| Compound | Case | Theory | Remark | Result |
|---|---|---|---|---|
| MFM capacitor at V = 0 (film: Pca21 Hf<sub>0.5</sub>Zr<sub>0.5</sub>O<sub>2</sub> (001), both electrodes: Mo (110)) | 8 cation planes thick, ordered alloy, at +1% biaxial strain, bcc Mo strained to fit the film, abrupt single-domain model, polarization counted from cubic fluorite, planes counted from the interface that the polarization points away from | r²SCAN+rVV10 | not checked against measurements | mean cation Bader charge in cation plane 7 2.66 e; mean cation Bader charge in cation plane 8 2.28 e |
| a shorted capacitor of wurtzite Al0.67Sc0.33N (0001) between MoO2-ended SrMoO3(001) electrodes | 8 cation planes thick, ordered alloy with zigzag chains of the rarer cation, cubic perovskite SrMoO3 strained to fit the film, single domain, polarity named as it started, planes counted from the interface that the polarization points away from | r²SCAN+rVV10 | not checked against measurements; the film didn't stay uniform, so its phase and any polarization are only the starting ones; an electrode reconstructed; an interface reacted | mean cation Bader charge in cation plane 7 2.22 e; mean cation Bader charge in cation plane 8 2.20 e |
| metal-ferroelectric-metal stack of (001)-oriented P4mm PbZr<sub>0.5</sub>Ti<sub>0.5</sub>O<sub>3</sub> and Al(001) electrodes at zero bias | 17 cation planes thick, ending in PbO, ordered alloy, fcc Al strained to fit the film, abrupt single-domain model, planes counted from the interface that the polarization points away from | r²SCAN+rVV10 | not checked against measurements; an electrode reconstructed | mean cation Bader charge in cation plane 7 1.40 e; mean cation Bader charge in cation plane 8 2.46 e; mean cation Bader charge in cation plane 9 1.40 e; mean cation Bader charge in cation plane 10 2.46 e; mean cation Bader charge in cation plane 11 1.40 e; mean cation Bader charge in cation plane 12 2.46 e |
| a shorted capacitor of wurtzite GaN (0001) between B-ended TiB2(0001) electrodes | 8 cation planes thick, AlB2-type TiB2 strained to fit the film, abrupt single-domain model, planes counted from the interface that the polarization points away from | r²SCAN+rVV10 | not checked against measurements; the electrode is strained by up to 5.2% | mean cation Bader charge in cation plane 7 1.62 e; mean cation Bader charge in cation plane 8 1.44 e |
| ferroelectric o-phase (Pca21) HfO<sub>2</sub> (001) layer between two grounded W-terminated WN (0001) contacts | NiAs-structure WN strained onto a film of 8 cation planes, atomically abrupt contacts, single-domain state, zero of polarization at cubic fluorite, plane numbering follows the polarization direction | r²SCAN+rVV10 | not checked against measurements; the electrode is strained by up to 6.7% | mean cation Bader charge in cation plane 7 2.65 e; mean cation Bader charge in cation plane 8 2.30 e |
| metal-ferroelectric-metal stack of (001)-oriented P4mm PbTiO<sub>3</sub> and Pt(001) electrodes at zero bias | 9 cation planes thick, ending in TiO2, fcc Pt strained to fit the film, abrupt single-domain model, planes counted from the interface that the polarization points away from | r²SCAN+rVV10 | not checked against measurements | mean cation Bader charge in cation plane 7 2.30 e; mean cation Bader charge in cation plane 8 1.44 e; mean cation Bader charge in cation plane 9 2.13 e |
| Pt(111)/w-Al<sub>0.67</sub>Sc<sub>0.33</sub>N(0001)/Pt(111) capacitor in short circuit | 8 cation planes thick, ordered alloy with zigzag chains of the rarer cation, fcc Pt strained to fit the film, abrupt single-domain model, with 2/3 N added for each outermost cation at its top interface, polarized toward the top interface, planes counted from the interface that the polarization points away from | r²SCAN+rVV10 | not checked against measurements | mean cation Bader charge in cation plane 7 2.23 e; mean cation Bader charge in cation plane 8 2.23 e |
| Cu(111)/w-Al<sub>0.75</sub>Sc<sub>0.25</sub>N(0001)/Cu(111) capacitor in short circuit | single-domain ordered alloy film of 8 cation planes, less abundant cation in zigzag chains, atomically sharp contacts to fcc copper strained to the film, first plane at the interface P points away from | r²SCAN+rVV10 | not checked against measurements | mean cation Bader charge in cation plane 7 2.27 e; mean cation Bader charge in cation plane 8 2.17 e |
| tetragonal-phase (P4mm) PbTiO<sub>3</sub>(001) with SrO-terminated SrMoO<sub>3</sub>(001) top and bottom contacts shorted together | 17 cation planes thick, ending in TiO2, cubic perovskite SrMoO3 strained to fit the film, abrupt single-domain model, planes counted from the interface that the polarization points away from | r²SCAN+rVV10 | not checked against measurements | mean cation Bader charge in cation plane 7 2.31 e; mean cation Bader charge in cation plane 8 1.43 e; mean cation Bader charge in cation plane 9 2.31 e; mean cation Bader charge in cation plane 10 1.43 e; mean cation Bader charge in cation plane 11 2.30 e; mean cation Bader charge in cation plane 12 1.43 e |
| metal-ferroelectric-metal stack of (001)-oriented P4mm BaTiO<sub>3</sub> and Au(001) electrodes at zero bias | 17 cation planes thick, ending in TiO2, fcc Au strained to fit the film, abrupt single-domain model, planes counted from the interface that the polarization points away from | r²SCAN+rVV10 | not checked against measurements | mean cation Bader charge in cation plane 7 2.30 e; mean cation Bader charge in cation plane 8 1.56 e; mean cation Bader charge in cation plane 9 2.30 e; mean cation Bader charge in cation plane 10 1.56 e; mean cation Bader charge in cation plane 11 2.29 e; mean cation Bader charge in cation plane 12 1.56 e |
| MFM capacitor at V = 0 (film: Pca21 HfO<sub>2</sub> (001), both electrodes: Al (111)) | 8 cation planes thick, fcc Al strained to fit the film, abrupt single-domain model, polarization counted from cubic fluorite, planes counted from the interface that the polarization points away from | r²SCAN+rVV10 | not checked against measurements; the electrode is strained by up to 7.3% | mean cation Bader charge in cation plane 7 2.66 e; mean cation Bader charge in cation plane 8 2.29 e |
| a shorted capacitor of tetragonal (P4mm) PbZr0.5Ti0.5O3 (001) between RuO2-ended SrRuO3(001) electrodes | 17 cation planes thick, ending in PbO, ordered alloy, cubic perovskite SrRuO3 strained to fit the film, abrupt single-domain model, planes counted from the interface that the polarization points away from | r²SCAN+rVV10 | not checked against measurements | mean cation Bader charge in cation plane 7 1.40 e; mean cation Bader charge in cation plane 8 2.46 e; mean cation Bader charge in cation plane 9 1.40 e; mean cation Bader charge in cation plane 10 2.46 e; mean cation Bader charge in cation plane 11 1.40 e; mean cation Bader charge in cation plane 12 2.46 e |
| a shorted capacitor of wurtzite Al0.75Sc0.25N (0001) between Ta-ended TaN(111) electrodes | 8 cation planes thick, ordered alloy with zigzag chains of the rarer cation, rock-salt TaN strained to fit the film, abrupt single-domain model, planes counted from the interface that the polarization points away from | r²SCAN+rVV10 | not checked against measurements; an electrode reconstructed | mean cation Bader charge in cation plane 7 2.26 e; mean cation Bader charge in cation plane 8 1.94 e |
| tetragonal P4mm BaTiO<sub>3</sub>(001) slab between two TiN(001) contacts held at the same potential | 17 cation planes thick, ending in TiO2, rock-salt TiN strained to fit the film, abrupt single-domain model, planes counted from the interface that the polarization points away from | r²SCAN+rVV10 | not checked against measurements; the electrode is strained by up to 6.1% | mean cation Bader charge in cation plane 7 2.29 e; mean cation Bader charge in cation plane 8 1.56 e; mean cation Bader charge in cation plane 9 2.29 e; mean cation Bader charge in cation plane 10 1.56 e; mean cation Bader charge in cation plane 11 2.29 e; mean cation Bader charge in cation plane 12 1.56 e |
| wurtzite-type Al<sub>0.67</sub>Sc<sub>0.33</sub>N(0001) capacitor with Ru-terminated RuAl(001) electrodes at zero bias | 8 cation planes thick, ordered alloy with zigzag chains of the rarer cation, CsCl-type RuAl strained to fit the film, abrupt single-domain model, planes counted from the interface that the polarization points away from | r²SCAN+rVV10 | not checked against measurements; the electrode is strained by up to 5.5% | mean cation Bader charge in cation plane 7 2.22 e; mean cation Bader charge in cation plane 8 2.12 e |
| MFM capacitor at V = 0 (film: Pca21 Hf<sub>0.5</sub>Zr<sub>0.5</sub>O<sub>2</sub> (001), both electrodes: W (110)) | 8 cation planes thick, ordered alloy, bcc W strained to fit the film, abrupt single-domain model, polarization counted from cubic fluorite, with Ta in place of all the outermost cations and 1/2 O added for each outermost cation at its top interface, polarized away from the top interface, planes counted from the interface that the polarization points away from | r²SCAN+rVV10 | not checked against measurements | mean cation Bader charge in cation plane 7 2.66 e; mean cation Bader charge in cation plane 8 2.30 e |
| a shorted capacitor of tetragonal (P4mm) BaTiO3 (001) between SrO-ended SrVO3(001) electrodes | 17 cation planes thick, ending in TiO2, cubic perovskite SrVO3 strained to fit the film, abrupt single-domain model, planes counted from the interface that the polarization points away from | r²SCAN+rVV10 | not checked against measurements | mean cation Bader charge in cation plane 7 2.30 e; mean cation Bader charge in cation plane 8 1.56 e; mean cation Bader charge in cation plane 9 2.30 e; mean cation Bader charge in cation plane 10 1.56 e; mean cation Bader charge in cation plane 11 2.30 e; mean cation Bader charge in cation plane 12 1.56 e |
| Al(111)/w-Al<sub>0.67</sub>Sc<sub>0.33</sub>N(0001)/Al(111) capacitor in short circuit | 8 cation planes thick, ordered alloy with zigzag chains of the rarer cation, fcc Al strained to fit the film, abrupt single-domain model, with 1/3 N removed for each outermost cation at its top interface, polarized toward the top interface, planes counted from the interface that the polarization points away from | r²SCAN+rVV10 | not checked against measurements; an electrode reconstructed | mean cation Bader charge in cation plane 7 2.19 e; mean cation Bader charge in cation plane 8 1.37 e |
| W(110)/w-Al<sub>0.75</sub>Sc<sub>0.25</sub>N(0001)/W(110) capacitor in short circuit | 8 cation planes thick, ordered alloy with zigzag chains of the rarer cation, bcc W strained to fit the film, abrupt single-domain model, planes counted from the interface that the polarization points away from | r²SCAN+rVV10 | not checked against measurements; the electrode is strained by up to 6.7% | mean cation Bader charge in cation plane 7 2.26 e; mean cation Bader charge in cation plane 8 2.10 e |
| MFM capacitor at V = 0 (film: Pca21 HfO<sub>2</sub> (001), both electrodes: W (110)) | 8 cation planes thick, bcc W strained to fit the film, abrupt single-domain model, polarization counted from cubic fluorite, planes counted from the interface that the polarization points away from | r²SCAN+rVV10 | not checked against measurements | mean cation Bader charge in cation plane 7 2.65 e; mean cation Bader charge in cation plane 8 2.28 e |
| a shorted capacitor of polar (Pca21) Hf0.5Zr0.5O2 (001) between Zr-ended ZrN(111) electrodes | 8 cation planes thick, ordered alloy, rock-salt ZrN strained to fit the film, abrupt single-domain model, polarization counted from cubic fluorite, planes counted from the interface that the polarization points away from | r²SCAN+rVV10 | not checked against measurements; the electrode is strained by up to 6.7% | mean cation Bader charge in cation plane 7 2.63 e; mean cation Bader charge in cation plane 8 1.87 e |
| shorted metal/Al<sub>0.86</sub>Sc<sub>0.14</sub>N/metal structure ((0001)-oriented wurtzite film, Ru(0001) electrodes) | 8 cation planes thick, ordered alloy with zigzag chains of the rarer cation, hcp Ru strained to fit the film, abrupt single-domain model, planes counted from the interface that the polarization points away from | r²SCAN+rVV10 | not checked against measurements | mean cation Bader charge in cation plane 7 2.32 e; mean cation Bader charge in cation plane 8 2.20 e |
| metal-ferroelectric-metal stack of (001)-oriented P4mm KNbO<sub>3</sub> and Al(001) electrodes at zero bias | 16 cation planes thick, ending in NbO2 below and KO above, fcc Al strained to fit the film, abrupt single-domain model, polarized away from the top interface, planes counted from the interface that the polarization points away from | r²SCAN+rVV10 | not checked against measurements; an electrode reconstructed | mean cation Bader charge in cation plane 7 0.83 e; mean cation Bader charge in cation plane 8 2.86 e; mean cation Bader charge in cation plane 9 0.83 e; mean cation Bader charge in cation plane 10 2.85 e; mean cation Bader charge in cation plane 11 0.83 e; mean cation Bader charge in cation plane 12 2.84 e |
| a shorted capacitor of polar (Pca21) HfO2 (001) between N-ended MoN(0001) electrodes | 8 cation planes thick, NiAs-type MoN strained to fit the film, abrupt single-domain model, polarization counted from cubic fluorite, polarity named as it started, planes counted from the interface that the polarization points away from | r²SCAN+rVV10 | not checked against measurements; the electrode is strained by up to 5.7%; the film didn't stay uniform, so its phase and any polarization are only the starting ones; an electrode reconstructed | mean cation Bader charge in cation plane 7 2.65 e; mean cation Bader charge in cation plane 8 2.57 e |
| MFM capacitor at V = 0 (film: Pca21 ZrO<sub>2</sub> (001), both electrodes: Zr (0001)) | 8 cation planes thick, hcp Zr strained to fit the film, abrupt single-domain model, polarization counted from cubic fluorite, planes counted from the interface that the polarization points away from | r²SCAN+rVV10 | not checked against measurements; the electrode is strained by up to 6.2%; an electrode reconstructed | mean cation Bader charge in cation plane 7 2.54 e; mean cation Bader charge in cation plane 8 2.05 e |
| short-circuited NbN(110)/wurtzite AlN(0001)/NbN(110) capacitor | monodomain film of 8 cation layers, rocksalt NbN electrodes strained to the film lattice, sharp interfaces, layer index increasing along P | r²SCAN+rVV10 | not checked against measurements | mean cation Bader charge in cation plane 7 2.40 e; mean cation Bader charge in cation plane 8 2.24 e |
| shorted ferroelectric capacitor of (001)-oriented ZrO<sub>2</sub> (space group Pca2_1) with SrO-terminated SrVO<sub>3</sub>(001) electrodes | 8 cation planes thick, cubic perovskite SrVO3 strained to fit the film, abrupt single-domain model, polarization counted from cubic fluorite, planes counted from the interface that the polarization points away from | r²SCAN+rVV10 | not checked against measurements; the electrode is strained by up to 6.3% | mean cation Bader charge in cation plane 7 2.68 e; mean cation Bader charge in cation plane 8 2.61 e |
| wurtzite-type Al<sub>0.67</sub>Sc<sub>0.33</sub>N(0001) capacitor with N-terminated VN(111) electrodes at zero bias | monodomain layer 8 cation planes thick, lower-fraction cation ordered into zigzag chains, abrupt junctions, B1-phase VN strained to be commensurate with the layer, plane index rising toward the interface P points to | r²SCAN+rVV10 | not checked against measurements; an electrode reconstructed | mean cation Bader charge in cation plane 7 2.23 e; mean cation Bader charge in cation plane 8 2.25 e |
| a shorted capacitor of wurtzite Al0.75Y0.25N (0001) between Si-ended NiSi2(111) electrodes | 8 cation planes thick, ordered alloy with zigzag chains of the rarer cation, fluorite-type NiSi2 strained to fit the film, abrupt single-domain model, planes counted from the interface that the polarization points away from | r²SCAN+rVV10 | not checked against measurements | mean cation Bader charge in cation plane 7 2.28 e; mean cation Bader charge in cation plane 8 2.17 e |
| shorted MIM structure with cobalt-terminated CoAl(001) plates and a (001)-oriented P4mm PbTiO<sub>3</sub> insulator | 17 cation layers, TiO<sub>2</sub>-terminated, CsCl-type CoAl strained to match the film, abrupt interfaces, single domain, layers numbered from the interface the polarization points away from | r²SCAN+rVV10 | not checked against measurements | mean cation Bader charge in cation plane 7 2.30 e; mean cation Bader charge in cation plane 8 1.43 e; mean cation Bader charge in cation plane 9 2.30 e; mean cation Bader charge in cation plane 10 1.43 e; mean cation Bader charge in cation plane 11 2.30 e; mean cation Bader charge in cation plane 12 1.43 e |
| a shorted capacitor of wurtzite GaN (0001) between Ta-ended TaN(111) electrodes | 8 cation planes thick, rock-salt TaN strained to fit the film, single domain, planes counted from the interface that the polarization points away from | r²SCAN+rVV10 | not checked against measurements; an interface reacted | mean cation Bader charge in cation plane 7 1.35 e; mean cation Bader charge in cation plane 8 0.25 e |
| a shorted capacitor of wurtzite Al0.67Sc0.33N (0001) between Ta-ended TaN(111) electrodes | 8 cation planes thick, ordered alloy with zigzag chains of the rarer cation, rock-salt TaN strained to fit the film, abrupt single-domain model, planes counted from the interface that the polarization points away from | r²SCAN+rVV10 | not checked against measurements; the electrode is strained by up to 5.4% | mean cation Bader charge in cation plane 7 2.22 e; mean cation Bader charge in cation plane 8 1.68 e |